PBEsol run on (100) FeCaO2Cl surface [C2/m, No. 12], d_slab = 14.1 Å (remark: not the ground state) finished: E_surf = 0.53 J/m^2
HSE06 run on Ga6Pt3NiLa [P-6m2, No. 187] finished: atomic volume = 16.7 Å3/atom
r²SCAN+SOC run on Zn2Rh5Ti [I4/mmm, No. 139], neutral rhodium vacancy (next to 8 Rh and 4 Ti), 32 atoms per supercell finished: N(E) within ~0.4 eV of EF = 0.719 states/eV per atom
MVS run on Ni3PtSi4 [P2_1/m, No. 11] finished: N(E) within ~0.4 eV of EF = 0.272 states/eV per atom
LDA run on AlZnAg2Sc4 [R-3m, No. 166] finished: N(E) within ~0.4 eV of EF = 0.991 states/eV per atom
LDA run on Nb5Se4 [I4/m] (remark: doubtful: it includes the strain energy of another functional's geometry) finished: ΔEf = -0.77 eV atom⁻¹
GAM run on VNbSnS6 [P3m1, No. 156] (remark: doubtful: it includes the strain energy of another functional's geometry) finished: ΔEf = -0.33 eV atom⁻¹
rev-vdW-DF2 run on Mg3IrCu2 [P-3m1], (10-10) surface, 11.4 Å film finished: N(E) within ~0.2 eV of EF = 0.367 states/eV per atom